{"formula": "HZO", "sg": "Pc, #7", "case": "oxygen divacancy, O sites coordinated by 2 Hf + 1 Zr (mean bond 2.11 Å) and by 2 Hf + 2 Zr (mean bond 2.19 Å), magnetic moment 1 μB for q = -1 and 0 μB for q = -2, q = -1 in its metastable geometry", "xc": "DD-r2SCAN", "remark": "one charge is never the lowest (negative U)", "mass-weighted displacement ΔQ between the charge states (-1/-2) [amu^½ Å]": 4.98, "largest displacement of an atom between the charge states (-1/-2) [Å]": 0.45}
{"formula": "hydroxylated monoclinic HfO2(001), with 7.6 bridging OH per nm²", "case": "reaction O-AlEt2* + H2O → O-AlEt(OH)* + C2H6 (co-reactant's ligand exchange; following O-H* + AlEt3 → O-AlEt2* + C2H6; the grafted Al is bonded to two O of the surface), 1.06 nm² surface cell", "xc": "RPBE//r2SCAN+rVV10", "remark": "r2SCAN+rVV10 missed its lab check on barriers; the barrier may be largely the molecule's release from another site", "activation barrier (from the adsorbed state) [eV]": 0.69, "transition-state energy (relative to the separated reactants) [eV]": 0.37, "reverse barrier (from the adsorbed products) [eV]": 2.44}
{"formula": "transition state for the gas-phase ligand-exchange reaction SiH(CH3)3 + GeH4 → SiH2(CH3)2 + GeH3CH3", "case": "on the singlet surface", "xc": "ωB97X-D3(BJ)", "magnitude of the imaginary frequency [cm-1]": 543, "Si-Ge distance (additional bond between the two reactants) [Å]": 2.69, "Si-Ge Mayer bond order (additional bond between the two reactants)": 0.31, "total Hirshfeld charge on the first reactant's atoms [e]": 0.00}
{"formula": "IrO2 (110) surface, no adsorbates", "case": "etch step *Ir + *OH + HF(g) → *Ir-F + H2O(g) (HF turning OH into H2O; once the site has reacted with 1 HF), surface unit cell of 1.20 nm²", "xc": "r2SCAN+rVV10", "remark": "not checked against measurements; a structure isn't fully relaxed; other bonds change too", "reaction energy (from the separated reactants to the separated products) [eV]": 1.49}
{"formula": "isolated Ge atom adsorbed on the basal plane of single-layer 1T-SnS2", "xc": "PBEsol", "remark": "not checked against measurements", "adsorption energy from the free atom (negative if bound) [eV]": -3.112}
{"formula": "vacancy-compensated Gd-doped Pca2₁ HfO2, Gd on 6.25% of cation sites and vacancies on 1.56% of O sites", "case": "uniform switching through the tetragonal structure, (001) film, ε_biax = -1%, one quasirandom Hf30Gd2O63 cell", "xc": "r2SCAN+rVV10", "remark": "the tetragonal structure is distorted", "mean travel of the anions relative to the cations [Å]": 0.548, "effective charge of an anion over its travel [e]": -1.98}
{"formula": "the reaction RuHCl3* + H* → RuCl3* + H2* on Al/Ru-terminated RuAl(110)", "xc": "RPBE//rev-vdW-DF2", "remark": "the path's real top is probably higher; probably too high; only an estimate, as no saddle converged", "activation barrier from the separately adsorbed reactants [eV]": 0.78}
{"formula": "wurtzite gallium nitride", "case": "complex formed by calcium at the gallium position and sulfur at the nitrogen position, global-minimum configuration found for each charge state", "xc": "DD-r2SCAN", "remark": "not checked against measurements", "lowest principal value of the elastic dipole (positive if it expands the crystal) (charge +1, Fermi level at the valence band top) [eV]": 21.7, "middle principal value of the elastic dipole (positive if it expands the crystal) (charge +1, Fermi level at the valence band top) [eV]": 33.0, "highest principal value of the elastic dipole (positive if it expands the crystal) (charge +1, Fermi level at the valence band top) [eV]": 33.8}
{"formula": "TiSi", "sg": "Pnma", "case": "Be migration by the interstitial mechanism, axes b < c < a", "xc": "r²SCAN", "Bader charge of Be (at the transition state) [e]": 1.09, "magnetic moment of Be (at the transition state) [μB]": 0.07, "relaxation volume (at the transition state) [Å³]": 12.6, "shortest Be-Ti distance (at the transition state) [Å]": 2.05, "shortest Be-Si distance (at the transition state) [Å]": 2.07}
{"formula": "initially clean amorphous Al2O3 after adsorption of 2.7 HBr/nm²", "case": "surface unit cell of 1.11 nm²", "xc": "r2SCAN+rVV10", "remark": "a rebuilt layer, which a real surface needn't reach; from a provisional projection; one patch of a glass that a learned potential made", "mean ICOHP of the intact back bonds to O before the modification (surface Al bonded to 1 Br of the added atoms) [eV]": -6.51, "mean ICOHP of the intact back bonds to O after the modification (surface Al bonded to 1 Br of the added atoms) [eV]": -5.28}
{"formula": "hydroxylated monoclinic ZrO2(001) with 7.5 bridging OH/nm²", "case": "reaction O-Hf(C5H5)(NMe2)2* + H2O → O-Hf(C5H5)(NMe2)(OH)* + HNMe2 (co-reactant's ligand exchange; following O-H* + HfCp(NMe2)3 → O-Hf(C5H5)(NMe2)2* + HNMe2; the grafted Hf is bonded to two O and one OH of the surface), surface cell area 1.07 nm²", "xc": "HSE06-D3(BJ)//r2SCAN+rVV10", "remark": "r2SCAN+rVV10 missed its lab check on barriers; a higher saddle may lie on the way; the barrier may be largely the molecule's release from another site; the saddle may be that of another motion", "activation barrier (from the adsorbed state) [eV]": 0.93, "transition-state energy (relative to the separated reactants) [eV]": 0.08, "reverse barrier (from the adsorbed products) [eV]": 0.73}
{"formula": "amorphous In-Ga-Zn-O (In:Ga:Zn = 10:1:1)", "case": "H atom (neighbours In at 1.98 Å (which has 5 O), In at 2.00 Å (3 O); nearest O at 2.58 and 2.60 Å) at an O vacancy holding one H (charge 0; as H on metal; the missing O was bonded to 4 In; nearest metals In at 1.9 Å, In at 2.0 Å, In at 2.5 Å, In at 2.9 Å and In at 4.1 Å)", "xc": "LAK on r2SCAN geometries", "remark": "a learned potential made the glass; it may ionize in a larger cell; this form is never the stable one in HSE06", "net s spin on the atom (in its PAW sphere) [electrons]": 0.071}